At the r2SCAN+D4 level, As4S7 (Cm) shows an average volume per atom of 28.6 Å³/atom. According to r²SCAN, cubic rhenium tetrachloride (ReCl4) (Pm-3m) has a formation energy of -0.14 eV/atom.